DFT results

When Ca₈CuNi₃ (Pm) is calculated with r²SCAN, the electronic density of states near the Fermi level (within about 0.4 eV) is 0.747 states/eV per atom.

When Ta₄SeS₁₁ (Pm) (+2% biaxial strain in the (010) plane) is calculated with r²SCAN, the electronic density of states near the Fermi level (within about 0.4 eV) is 0.177 states/eV per atom.

When CoRhNi₁₀ (I4/mmm) (+0.75% shear strain between [001] and [110]) is calculated with GGA-PBEsol, the electronic density of states near the Fermi level (within about 0.4 eV) is 1.429 states/eV per atom, the spin polarisation near the Fermi level is -56.95 %, the largest single-site spin moment (m_max) is 1.752 μB, the energy relative to the unstrained structure is 0.292 meV/atom and the shear stress component is 1.163 GPa.

We ran HSE on MnCo₅Tl₆ (Cmmm) (-1% biaxial strain in the (001) plane) and found that its electronic density of states near the Fermi level (within about 0.4 eV) is 0.364 states/eV per atom, its spin polarisation near the Fermi level is -9.50 %, its largest single-site spin moment (m_max) is 4.618 μB, its energy relative to the unstrained structure is 1.074 meV/atom and its mean biaxial stress (tension positive) is 0.132 GPa.

When V₂RhNi₈ (C2/m) is calculated with GGA-PBEsol, the electronic density of states near the Fermi level (within about 0.4 eV) is 1.177 states/eV per atom.

When BaSrGa6AlIn (Imm2) (+2% biaxial strain in the (010) plane) is calculated with MS0 (remark: doubtful), the electronic density of states near the Fermi level (within about 0.4 eV) is 0.299 states/eV per atom.

We ran DFT-LDA on Cu₄Cd₃PbBi₄ (P4̄3m) and found that its electronic density of states near the Fermi level (within about 0.4 eV) is 0.320 states/eV per atom.

When NbNi₂Al₈ (Immm) (+4.5% biaxial strain in the (100) plane) is calculated with GGA-PBEsol (remark: doubtful: the average over energy may be far from the value at the Fermi level itself, and can even change the other way), the electronic density of states near the Fermi level (within about 0.4 eV) is 0.327 states/eV per atom.